Calculated properties

| Compound | Symmetry | System | Method | Remark | Energy of substitution [eV] |
|---|---|---|---|---|---|
| SrRu2P2 | No. 139 | Ru-site Ir, 1 in every 10 substituted | r2SCAN-L | doubtful: it includes the strain energy of another functional's geometry | 0.04 |
| Sc3NiGa2Al3 | No. 157 | Ga-site Cu, 1 in every 6 substituted | HSE06 hybrid DFT | doubtful: it includes the strain energy of another functional's geometry | 0.86 |
| BaMgAu | No. 187 | Ba-site K, 1 in every 8 substituted | PET-MAD-S 1.6 (machine-learned potential) | - | 0.99 |
| HfZrGe2 | No. 26 | Ge-site Pb (next to 2 Ge, 4 Hf and 3 Zr), 1 in every 16 substituted | N12 | doubtful: it includes the strain energy of another functional's geometry | 2.61 |
| AgAl5 | No. 164 | Al-site Si (site 1 of 3), 1 in every 20 substituted | DFT (PBEsol) | - | 0.36 |
| 2H-GaAs | - | Ga-site Hg, 1 in every 18 substituted | r2SCAN meta-GGA | - | 1.80 |
| Sr2GaTaO6 | No. 225 | O-site S, 1 in every 18 substituted | DFT (PBEsol) | doubtful: the cell's symmetry or starting geometry may have kept it from a lower structure | 4.12 |
| Zn2SSe | Pmc21 | Cu substituting for Zn (site 3 of 4), 1 in 16 | DFT (PBEsol) | - | 1.48 |
| Mg3Cd2Zn3O8 | Pm | Al substituting for Zn (site 3 of 3), 1 in 6 | DFT (PBEsol) | - | -3.36 |
| double perovskite NaLaFeWO6 | - | La-site Lu, 1 in every 4 substituted | optB88-vdW | doubtful: it includes the strain energy of another functional's geometry | 0.67 |
| BaTiO3 | No. 20 | Ba-site Ca (site 1 of 2), 1 in every 6 substituted | MACE-MPA-0 (machine-learned potential) | - | 0.28 |
| MgZnSe2 | No. 156 | Se-site Cl (next to 1 Mg and 3 Zn), 1 in every 18 substituted | DFT (PBEsol) | doubtful | 0.94 |